Simulation summary

Calculations on a C dangling bond (three Si back bonds) near the interface of SiO2 with the polar faces of 4H-SiC (0.8 Å into the 4H-SiC from interface 2, the C face, (000-1), of 4H-SiC against SiO2, total charge 0, reaction: C-H → bare C + H on a nearby anion) with HSE06 hybrid DFT (remark: one path at one site in one model; the products have a lower arrangement; this method missed its lab check) yield a reverse barrier of 0.16 eV and a reaction energy (final less initial state) of 2.46 eV.

With HSE06-D3(BJ)//r2SCAN+rVV10, we obtain for the etch step *InF + HF(g) → *InF-F + H (on 1 As) (HF splitting its H-F bond; once the site has reacted with 1 HF) on clean In0.5Ga0.5As(110) surface (1.46 nm² slab model) (remark: not checked against measurements; a higher saddle may lie on the way; other bonds change too; the alloy is an ordered stand-in; the product isn't quite the equation's; the saddle covers only a later part of the step; the saddle covers only part of the step) a reverse barrier of 0.51 eV.

Calculations on the reaction O-AlMeCl* + O3 → O-AlCl(OOOMe)* (oxidant's insertion; following O-H* + AlMe2Cl → O-AlMeCl* + CH4; the grafted Al is bonded to one O and two OH of the surface) on hydroxylated α-Al2O3(0001), with 15.3 bridging OH per nm² (1.37 nm² cell) with ωB97M-V//r2SCAN+rVV10 (remark: not checked against measurements; a barrierless path may exist; a higher saddle may lie on the way; one determinant describes ozone poorly; the saddle covers only a later part of the step; the saddle covers only part of the step) yield a reverse barrier of 2.56 eV.

With RPBE//r2SCAN+rVV10, we obtain for the reaction Ti(NMe2)4 → Ti(NMe2)3* + NMe2* (dissociative adsorption) on bare Ti(0001) (1.19 nm² cell) (remark: r2SCAN+rVV10 missed its lab check on barriers; a higher saddle may lie on the way; its electronic state is in doubt; r2SCAN+rVV10's magnetism here may be an artefact; the saddle covers only a later part of the step; the saddle covers only part of the step) a reverse barrier of 0.15 eV.

Calculations on a near-interface Si dangling bond with two O and one Si back-bonds at SiO2 on Si(110) (1.4 Å into the amorphous SiO2 from interface 1, total charge 0, reaction: Si• + NH3 → Si-NH2 + H) with RPBE (remark: one path at one site in one model; the bonds that change differ from those named; the released atom ends up bonded, not free; only one step of a longer route, starting from an intermediate; not checked against measurements) yield a reverse barrier of 0.44 eV.

Calculations on the etch step (*Si)SiCl3 + HCl(g) → *SiH + SiCl4(g) (HCl breaking the last Si-Si back bond; once the site has reacted with 2 HCl) on Si0.5Ge0.5(100)-(2×1), with one Cl on each dimer atom (at the Si that starts bonded to Cl at 2.04, Cl at 2.04, Cl at 2.04 and Si at 2.38 Å, whose 2.38 Å bond breaks, 1.22 nm² cell) with HSE06-D3(BJ)//r2SCAN+rVV10 with a ωB97M-V cluster correction (remark: r2SCAN+rVV10 missed its lab check on barriers; a higher saddle may lie on the way; a lower path may exist; includes the strain of a crowded layer; may include the relief of strain in an etched pit; one random arrangement of the alloy) yield a reverse barrier (from the adsorbed products) of 3.74 eV.

Calculations on oxygen vacancy (V_O) in the vicinity of the SiO2/Ge(001) interface (0.5 Å into the amorphous SiO2 from interface 1, total charge 0, reaction: Si-Ge + H2 → Si-H + H-Ge) with HSE06 hybrid DFT (remark: one path at one site in one model; an end point may not be fully relaxed; may include a change elsewhere in the stack; more than one step, with one saddle converged; not checked against measurements) yield a reverse barrier of 1.71 eV.

With ωB97M-V//r2SCAN+rVV10, we obtain for the ligand transfer Cl* + Hhfac → hfac* + HCl, which hands hfac to a top Hf atom (originally bonded to 4 O and 3 Cl) on chlorine-terminated m-HfO2(-111) with a Cl surface density of 9.2 nm⁻² (A = 1.31 nm² per surface cell) (remark: r2SCAN+rVV10 missed its lab check on barriers; a far lower form of the product probably exists; a lower path may exist; includes the strain of a crowded layer; the saddle may be that of another motion) a reverse barrier (from the adsorbed products) of 0.75 eV.

Calculations on a Si dangling bond (backed by two Si and one Ge, a centre of the Pb family) near the interface of SiO2 on Si0.5Ge0.5(001) strained to Si (0.9 Å into the Si0.5Ge0.5 from interface 1, total charge 0, reaction: Si-H + H′2 → Si-H′ + HH′) with HSE06 hybrid DFT (remark: one path at one site in one model; the products have a lower arrangement; this method missed its lab check) yield a reverse barrier of 2.40 eV and a reaction energy (final less initial state) of 0.10 eV.

With HSE06-D3(BJ)//r2SCAN+rVV10 with a ωB97M-V cluster correction, we obtain for the etch step (*N)SiF3 + H(g) → *N• + SiHF3(g) (H• breaking the last Si-N back bond, from the Si side; once the site has reacted with 2 HF) on NH2/NH-terminated β-Si3N4(0001) (6.0 NH2/nm², 6.0 NH/nm²) (1.50 nm² slab model) (remark: r2SCAN+rVV10 missed its lab check on barriers; a lower path may exist; any barrier to the etchant's arrival is left out; semilocal DFT tends to lower or remove radicals' barriers; the saddle covers only a later part of the step; the saddle covers only part of the step) a reverse barrier (from the adsorbed products) of 0.34 eV.

With RPBE//r2SCAN+rVV10, we obtain for the ligand transfer O* + NbF5 → O-NbF4* + F*, which hands F to a top Ga atom (originally bonded to 3 O) on bare (010) surface of β-Ga2O3 (A = 1.37 nm² per surface cell) (remark: not checked against measurements; a higher saddle may lie on the way; includes a rearrangement of the surface; the saddle may be that of another motion; the surface is metastable, as it has a lower form) a reverse barrier of 1.23 eV.

Calculations on a gallium dangling bond back-bonded to three nitrogen atoms near the interface of SiO2 on polar Al0.25Ga0.75N faces (0.6 Å into the Al0.25Ga0.75N from interface 1, the metal face, (0001), of Al0.25Ga0.75N against SiO2, total charge 0, reaction: among the atoms of Ga-H + H′2, a step that breaks Ga-H and H-H and forms Ga-O and H-H) with RPBE (remark: one path at one site in one model; a more direct path may be much lower; the H2 is bound to the site; the products have a lower arrangement; not checked against measurements) yield a reverse barrier of 0.09 eV.

Calculations on an unsaturated bond on a Si atom bonded to three other Si atoms, close to the interface of HfO2 on Si(001) (0.6 Å into the Si from interface 1, the upper (001) face of Si against HfO2, total charge 0, reaction: Si• + NH3 → Si-NH2 + H) with LC-ωPBE (remark: one path at one site in one model; the bonds that change differ from those named; the released atom ends up bonded, not free; the products have a lower arrangement; not checked against measurements) yield a reverse barrier of 0.84 eV.

With r2SCAN+rVV10, we obtain for the etch step *GaBr2 + Br2(g) → *GaBr2-Br + Br (on 1 P), where Br is shared with Ga (Br2 splitting its Br-Br bond; once the site has reacted with 2 Br2) on clean GaP(110) surface (1.25 nm² slab model) (remark: not checked against measurements; a barrierless path may exist; a higher saddle may lie on the way; a lower path may exist; the molecule first splits at other atoms; the saddle covers only a later part of the step; the saddle covers only part of the step) a reverse barrier of 0.04 eV.

With HSE06-D3(BJ)//r2SCAN+rVV10, we obtain for the etch step CF4(g) → CF3 (on 1 O and 1 Ti) + F (on 1 Ti), with the surface's Ti-O parted (CF4 breaking its C-F bond) on pristine anatase TiO2(001) (A = 1.28 nm² per surface cell) (remark: not checked against measurements; a higher saddle may lie on the way; the saddle covers only a later part of the step; the saddle covers only part of the step; the surface is metastable, as it has a lower form) a reverse barrier of 4.25 eV.

Calculations on the etch step *Ga + *NH2 + HCl(g) + H2O(g) → *Ga-Cl + H2O(g) + NH3(g) (HCl turning NH2 into NH3, with H2O as the proton's relay) on GaN(10-10) surface with one NH2 on every surface Ga atom and one H on every surface N atom (0.99 nm² slab model) with rev-vdW-DF2//r2SCAN+rVV10 (remark: not checked against measurements; a higher saddle may lie on the way; a lower path may exist; the saddle covers only a later part of the step; the saddle covers only part of the step) yield a reverse barrier (from the adsorbed products) of 0.97 eV.